DFT results

rSCAN gives cubic MgAuPdZn [F-43m, cubic] a N(E) within ~0.2 eV of E_F of 0.301 states/eV per atom and a ⟨v_F⟩ of 11.62 10⁵ m/s.
PBEsol+U gives tetragonal AuInGeO4 [I-4, tetragonal] a N(E) within ~0.2 eV of E_F of 0.373 states/eV per atom.
TPSS gives orthorhombic SrCaPt2Ga4 [Amm2, orthorhombic] a N(E) within ~0.2 eV of E_F of 0.428 states/eV per atom.
HISS gives VMoPt4 [Pmmm] (on the lattice of NbMoPt4) a N(E) within ~0.2 eV of E_F of 0.438 states/eV per atom.
PBEsol+SOC predicts that Cu2Sb-type MnGeAl [P4/nmm, tetragonal] has a N(E) within ~0.2 eV of E_F of 0.572 states/eV per atom.
DFT (PBEsol) gives BaNiCu2 [R-3m] a N(E) within ~0.2 eV of E_F of 0.558 states/eV per atom, a ⟨v_F⟩ of 4.575 10⁵ m/s, a Hill-averaged shear modulus G_H of 24.57 GPa, an E_VRH of 65.48 GPa, a stiffness matrix element C11 of 153.1 GPa and a stiffness matrix element C12 of 57.37 GPa.
HSE06 hybrid DFT predicts that trigonal SrInAlGe2 [P3m1, trigonal] has a N(E) within ~0.2 eV of E_F of 0.057 states/eV per atom.
HSE06 hybrid DFT gives tetragonal Ca4AlAs [P4/mmm, tetragonal] a N(E) within ~0.2 eV of E_F of 0.281 states/eV per atom.
r2SCAN meta-GGA gives trigonal Ag2In3 [P-3m1, trigonal] a N(E) within ~0.2 eV of E_F of 0.377 states/eV per atom.
BEEF-vdW predicts that γ-TiAl (-3% uniaxial strain along [001]) has a N(E) within ~0.2 eV of E_F of 0.922 states/eV per atom, a ⟨v_F⟩ of 3.601 10⁵ m/s, a strain-induced change in total energy of 4.787 meV per atom and a uniaxial stress (tension positive) of -2.872 GPa.
HSE06 hybrid DFT predicts that hexagonal BaRh3Al2 [P6/mmm, hexagonal] (remark: doubtful: differences from other cells or methods may come from unequal k-meshes, smearings or other settings) has a N(E) within ~0.2 eV of E_F of 0.288 states/eV per atom.
PBEsol+SOC gives orthorhombic TaAu3 [Pmmm, orthorhombic] a N(E) within ~0.2 eV of E_F of 0.566 states/eV per atom, a ⟨v_F⟩ of 5.082 10⁵ m/s and an energy per atom referenced to the P4/mmm structure of 54.19 meV per atom.
HSE06 hybrid DFT predicts that tetragonal SrCd2PtPb [I4mm, tetragonal] has a N(E) within ~0.2 eV of E_F of 0.487 states/eV per atom.
HSE12 predicts that orthorhombic RuB2 (+1% biaxial strain in the (010) plane) has a N(E) within ~0.2 eV of E_F of 0.107 states/eV per atom.
r2SCAN+SOC predicts that rhombohedral TiTa4 [R-3m, rhombohedral] (-1.2% biaxial strain in the (0001) plane) has a N(E) within ~0.2 eV of E_F of 1.486 states/eV per atom, a strain-induced change in total energy of 4.453 meV per atom and a mean in-plane stress (negative in compression) of -3.375 GPa.
AM05 predicts that Ti2VSn [Ama2] has a N(E) within ~0.2 eV of E_F of 1.683 states/eV per atom.